First-principles data

scalar-relativistic ωB97M-V run on Ar–Sn pair (neutral atoms, isolated), energy: CM frame, scattering: classical, potential: repulsive part, state: lowest found (remark: not checked against measurements) finished: transport cross-section σ_tr at E = 100 eV = 4.59 Å², transport cross-section σ_tr at E = 300 eV = 2.67 Å², transport cross-section σ_tr at E = 1000 eV = 1.38 Å², transport cross-section σ_tr at E = 3000 eV = 0.674 Å²
scalar-relativistic r2SCAN run on Ar–In pair (neutral atoms, isolated), energy: CM frame, scattering: classical, potential: repulsive part, state: lowest found (remark: not checked against measurements) finished: transport cross-section σ_tr at E = 100 eV = 4.43 Å², transport cross-section σ_tr at E = 300 eV = 2.59 Å², transport cross-section σ_tr at E = 1000 eV = 1.36 Å², transport cross-section σ_tr at E = 3000 eV = 0.666 Å²
scalar-relativistic PBE0 run on H–Cu pair (neutral atoms, isolated), energy: CM frame, scattering: classical, potential: repulsive part, state: lowest found (remark: not checked against measurements) finished: transport cross-section σ_tr at E = 100 eV = 0.712 Å², transport cross-section σ_tr at E = 300 eV = 0.340 Å², transport cross-section σ_tr at E = 1000 eV = 0.125 Å², transport cross-section σ_tr at E = 3000 eV = 0.0379 Å²
scalar-relativistic PBE0 run on Se–Mo pair (neutral atoms, isolated), energy: CM frame, scattering: classical, potential: repulsive part, state: lowest found (remark: not checked against measurements) finished: transport cross-section σ_tr at E = 100 eV = 4.59 Å², transport cross-section σ_tr at E = 300 eV = 2.88 Å², transport cross-section σ_tr at E = 1000 eV = 1.53 Å², transport cross-section σ_tr at E = 3000 eV = 0.815 Å²
scalar-relativistic r2SCAN run on pair of neutral Rh atoms in vacuum, energy: CM frame, scattering: classical, potential: repulsive part, state: lowest found (remark: not checked against measurements) finished: transport cross-section σ_tr at E = 100 eV = 4.57 Å², transport cross-section σ_tr at E = 300 eV = 3.04 Å², transport cross-section σ_tr at E = 1000 eV = 1.80 Å², transport cross-section σ_tr at E = 3000 eV = 0.992 Å²
scalar-relativistic ωB97M-V run on Ir–Hg pair (neutral atoms, isolated), energy: CM frame, scattering: classical, potential: repulsive part, state: lowest found (remark: not checked against measurements) finished: transport cross-section σ_tr at E = 100 eV = 5.88 Å², transport cross-section σ_tr at E = 300 eV = 3.89 Å², transport cross-section σ_tr at E = 1000 eV = 2.31 Å², transport cross-section σ_tr at E = 3000 eV = 1.35 Å²
scalar-relativistic LDA run on an isolated pair of neutral Br and Sn atoms, lowest electronic state found, classical scattering by the repulsive part of the potential, by centre-of-mass energy (remark: not checked against measurements) finished: transport cross-section σ_tr at E = 100 eV = 4.91 Å², transport cross-section σ_tr at E = 300 eV = 3.10 Å², transport cross-section σ_tr at E = 1000 eV = 1.74 Å², transport cross-section σ_tr at E = 3000 eV = 0.909 Å²
scalar-relativistic CCSD(T) run on Ba–Ir pair (neutral atoms, isolated), energy: CM frame, scattering: classical, potential: repulsive part, state: lowest found (remark: not checked against measurements; less sure, as one determinant describes the pair poorly) finished: transport cross-section σ_tr at E = 1000 eV = 2.26 Å², transport cross-section σ_tr at E = 3000 eV = 1.27 Å²
scalar-relativistic LDA run on Na–Sc pair (neutral atoms, isolated), energy: CM frame, scattering: classical, potential: repulsive part, state: lowest found (remark: not checked against measurements) finished: transport cross-section σ_tr at E = 100 eV = 2.86 Å², transport cross-section σ_tr at E = 300 eV = 1.48 Å², transport cross-section σ_tr at E = 1000 eV = 0.686 Å², transport cross-section σ_tr at E = 3000 eV = 0.291 Å²
scalar-relativistic Hartree-Fock run on an isolated pair of neutral Se and Lu atoms, lowest electronic state found, classical scattering by the repulsive part of the potential, by centre-of-mass energy (remark: not checked against measurements) finished: transport cross-section σ_tr at E = 100 eV = 4.86 Å², transport cross-section σ_tr at E = 300 eV = 3.04 Å², transport cross-section σ_tr at E = 1000 eV = 1.70 Å², transport cross-section σ_tr at E = 3000 eV = 0.950 Å²
scalar-relativistic LDA run on Br–Cd pair (neutral atoms, isolated), energy: CM frame, scattering: classical, potential: repulsive part, state: lowest found (remark: not checked against measurements) finished: transport cross-section σ_tr at E = 100 eV = 4.67 Å², transport cross-section σ_tr at E = 300 eV = 3.01 Å², transport cross-section σ_tr at E = 1000 eV = 1.70 Å², transport cross-section σ_tr at E = 3000 eV = 0.885 Å²
scalar-relativistic ωB97M-V run on Rb–Cs pair (neutral atoms, isolated), energy: CM frame, scattering: classical, potential: repulsive part, state: lowest found (remark: not checked against measurements) finished: transport cross-section σ_tr at E = 100 eV = 6.25 Å², transport cross-section σ_tr at E = 300 eV = 3.65 Å², transport cross-section σ_tr at E = 1000 eV = 1.90 Å², transport cross-section σ_tr at E = 3000 eV = 0.996 Å²
scalar-relativistic CCSD(T) run on O–Tl pair (neutral atoms, isolated), energy: CM frame, scattering: classical, potential: repulsive part, state: lowest found (remark: not checked against measurements) finished: transport cross-section σ_tr at E = 100 eV = 3.26 Å², transport cross-section σ_tr at E = 300 eV = 1.97 Å², transport cross-section σ_tr at E = 1000 eV = 1.01 Å², transport cross-section σ_tr at E = 3000 eV = 0.488 Å²
scalar-relativistic r2SCAN run on an isolated pair of neutral Al and Kr atoms, lowest electronic state found, classical scattering by the repulsive part of the potential, by centre-of-mass energy (remark: not checked against measurements) finished: transport cross-section σ_tr at E = 100 eV = 3.79 Å², transport cross-section σ_tr at E = 300 eV = 2.06 Å², transport cross-section σ_tr at E = 1000 eV = 1.00 Å², transport cross-section σ_tr at E = 3000 eV = 0.457 Å²
scalar-relativistic MP2 run on Ga–Br pair (neutral atoms, isolated), energy: CM frame, scattering: classical, potential: repulsive part, state: lowest found (remark: not checked against measurements) finished: transport cross-section σ_tr at E = 100 eV = 3.92 Å², transport cross-section σ_tr at E = 300 eV = 2.43 Å², transport cross-section σ_tr at E = 1000 eV = 1.37 Å², transport cross-section σ_tr at E = 3000 eV = 0.710 Å²
scalar-relativistic r2SCAN run on B–Mo pair (neutral atoms, isolated), energy: CM frame, scattering: classical, potential: repulsive part, state: lowest found (remark: not checked against measurements) finished: transport cross-section σ_tr at E = 100 eV = 2.34 Å², transport cross-section σ_tr at E = 300 eV = 1.34 Å², transport cross-section σ_tr at E = 1000 eV = 0.609 Å², transport cross-section σ_tr at E = 3000 eV = 0.260 Å²
scalar-relativistic CCSD(T) run on Sn–Lu pair (neutral atoms, isolated), energy: CM frame, scattering: classical, potential: repulsive part, state: lowest found (remark: not checked against measurements) finished: transport cross-section σ_tr at E = 100 eV = 5.52 Å²
scalar-relativistic CCSD(T) run on Co–Os pair (neutral atoms, isolated), energy: CM frame, scattering: classical, potential: repulsive part, state: lowest found (remark: not checked against measurements; less sure, as one determinant describes the pair poorly) finished: transport cross-section σ_tr at E = 100 eV = 3.99 Å²
scalar-relativistic Hartree-Fock run on He–As pair (neutral atoms, isolated), energy: CM frame, scattering: classical, potential: repulsive part, state: lowest found (remark: not checked against measurements) finished: transport cross-section σ_tr at E = 100 eV = 1.39 Å², transport cross-section σ_tr at E = 300 eV = 0.664 Å², transport cross-section σ_tr at E = 1000 eV = 0.247 Å², transport cross-section σ_tr at E = 3000 eV = 0.0892 Å²
scalar-relativistic CCSD(T) run on an isolated pair of neutral Al and Zr atoms, lowest electronic state found, classical scattering by the repulsive part of the potential, by centre-of-mass energy (remark: not checked against measurements; less sure, as one determinant describes the pair poorly) finished: transport cross-section σ_tr at E = 100 eV = 3.85 Å², transport cross-section σ_tr at E = 300 eV = 2.18 Å², transport cross-section σ_tr at E = 1000 eV = 1.04 Å², transport cross-section σ_tr at E = 3000 eV = 0.488 Å²
scalar-relativistic ωB97M-V run on Sr–I pair (neutral atoms, isolated), energy: CM frame, scattering: classical, potential: repulsive part, state: lowest found (remark: not checked against measurements) finished: transport cross-section σ_tr at E = 100 eV = 5.99 Å², transport cross-section σ_tr at E = 300 eV = 3.56 Å², transport cross-section σ_tr at E = 1000 eV = 1.89 Å², transport cross-section σ_tr at E = 3000 eV = 0.999 Å²
scalar-relativistic LDA run on H–He pair (neutral atoms, isolated), energy: CM frame, scattering: classical, potential: repulsive part, state: lowest found (remark: not checked against measurements) finished: transport cross-section σ_tr at E = 100 eV = 0.120 Å², transport cross-section σ_tr at E = 300 eV = 0.0331 Å²
scalar-relativistic MP2 run on Ni–Nb pair (neutral atoms, isolated), energy: CM frame, scattering: classical, potential: repulsive part, state: lowest found (remark: not checked against measurements; less sure, as one determinant describes the pair poorly; far from CCSD(T), as second order isn't enough) finished: transport cross-section σ_tr at E = 100 eV = 3.65 Å², transport cross-section σ_tr at E = 300 eV = 2.37 Å², transport cross-section σ_tr at E = 1000 eV = 1.37 Å², transport cross-section σ_tr at E = 3000 eV = 0.731 Å²
scalar-relativistic PBE0 run on Ti–Zr pair (neutral atoms, isolated), energy: CM frame, scattering: classical, potential: repulsive part, state: lowest found (remark: not checked against measurements) finished: transport cross-section σ_tr at E = 100 eV = 3.86 Å², transport cross-section σ_tr at E = 300 eV = 2.43 Å², transport cross-section σ_tr at E = 1000 eV = 1.31 Å², transport cross-section σ_tr at E = 3000 eV = 0.646 Å²
scalar-relativistic MP2 run on Cr–Sr pair (neutral atoms, isolated), energy: CM frame, scattering: classical, potential: repulsive part, state: lowest found (remark: not checked against measurements; less sure, as one determinant describes the pair poorly; far from CCSD(T), as second order isn't enough) finished: transport cross-section σ_tr at E = 100 eV = 3.86 Å², transport cross-section σ_tr at E = 300 eV = 2.42 Å², transport cross-section σ_tr at E = 1000 eV = 1.31 Å², transport cross-section σ_tr at E = 3000 eV = 0.651 Å²
scalar-relativistic ωB97M-V run on Mg–Zn pair (neutral atoms, isolated), energy: CM frame, scattering: classical, potential: repulsive part, state: lowest found (remark: not checked against measurements) finished: transport cross-section σ_tr at E = 100 eV = 2.91 Å², transport cross-section σ_tr at E = 300 eV = 1.71 Å², transport cross-section σ_tr at E = 1000 eV = 0.822 Å², transport cross-section σ_tr at E = 3000 eV = 0.377 Å²
scalar-relativistic PBE0 run on an isolated pair of neutral H and Na atoms, lowest electronic state found, classical scattering by the repulsive part of the potential, by centre-of-mass energy (remark: not checked against measurements) finished: transport cross-section σ_tr at E = 100 eV = 0.466 Å², transport cross-section σ_tr at E = 300 eV = 0.184 Å², transport cross-section σ_tr at E = 1000 eV = 0.0525 Å²
scalar-relativistic ωB97M-V run on B–V pair (neutral atoms, isolated), energy: CM frame, scattering: classical, potential: repulsive part, state: lowest found (remark: not checked against measurements) finished: transport cross-section σ_tr at E = 100 eV = 1.80 Å², transport cross-section σ_tr at E = 300 eV = 1.01 Å², transport cross-section σ_tr at E = 1000 eV = 0.423 Å², transport cross-section σ_tr at E = 3000 eV = 0.166 Å²
scalar-relativistic LDA run on an isolated pair of neutral Cl and Xe atoms, lowest electronic state found, classical scattering by the repulsive part of the potential, by centre-of-mass energy (remark: not checked against measurements) finished: transport cross-section σ_tr at E = 100 eV = 4.83 Å², transport cross-section σ_tr at E = 300 eV = 2.86 Å², transport cross-section σ_tr at E = 1000 eV = 1.40 Å², transport cross-section σ_tr at E = 3000 eV = 0.674 Å²
scalar-relativistic CCSD(T) run on O–Hf pair (neutral atoms, isolated), energy: CM frame, scattering: classical, potential: repulsive part, state: lowest found (remark: not checked against measurements) finished: transport cross-section σ_tr at E = 100 eV = 2.70 Å², transport cross-section σ_tr at E = 300 eV = 1.70 Å², transport cross-section σ_tr at E = 1000 eV = 0.899 Å², transport cross-section σ_tr at E = 3000 eV = 0.438 Å²
scalar-relativistic LDA run on Y–Mo pair (neutral atoms, isolated), energy: CM frame, scattering: classical, potential: repulsive part, state: lowest found (remark: not checked against measurements) finished: transport cross-section σ_tr at E = 100 eV = 4.58 Å², transport cross-section σ_tr at E = 300 eV = 3.02 Å², transport cross-section σ_tr at E = 1000 eV = 1.68 Å², transport cross-section σ_tr at E = 3000 eV = 0.876 Å²
scalar-relativistic PBE0 run on He–O pair (neutral atoms, isolated), energy: CM frame, scattering: classical, potential: repulsive part, state: lowest found (remark: not checked against measurements) finished: transport cross-section σ_tr at E = 100 eV = 0.545 Å², transport cross-section σ_tr at E = 300 eV = 0.258 Å², transport cross-section σ_tr at E = 1000 eV = 0.0831 Å², transport cross-section σ_tr at E = 3000 eV = 0.0214 Å²